Calculated properties

- Sr/Ge co-doped zinc-blende GaN (4.17% Sr and 4.17% Ge, as fractions of cation sites), zero stress, one Ga₄₄Sr₂Ge₂N₄₈ special quasirandom structure (SQS): HSE06 on r²SCAN+rVV10 geometries (remark: this method missed its lab check) calculated band gap (counting any defect levels) 2.20 eV
- gaseous SnMeBr2, name: dibromo(methyl)tin: G0W0@ωB97X-D3(BJ)//ωB97X-D3(BJ) (remark: not checked against measurements) binding energy of occupied level 1 (counted from the highest, with levels of like energy grouped) 8.7 eV, binding energy of occupied level 2 (counted from the highest, with levels of like energy grouped) 10.5 eV, binding energy of occupied level 3 (counted from the highest, with levels of like energy grouped) 10.7 eV, binding energy of occupied level 4 (counted from the highest, with levels of like energy grouped) 10.7 eV, binding energy of occupied level 5 (counted from the highest, with levels of like energy grouped) 11.0 eV, binding energy of occupied level 6 (counted from the highest, with levels of like energy grouped) 11.4 eV